First-principles data

Compound & Space group & Case & Method & Remark & Heat of formation [eV atom⁻¹] \\
\hline
Ca2Hg3Ge & R-3m, #166 & - & PBE+D3(BJ) & - & -0.37 \\
Ga4AlSb5 & I-4 & - & PW91 & doubtful: it includes the strain energy of another functional's geometry & -0.18 \\
TaNbCN & Amm2, #38 & starting from the Pm structure & PET-OMAD-S (machine-learned potential) & - & -0.93 \\
Rb4Fe3O6 & C2/m, #12 & - & PBE+U & - & -1.57 \\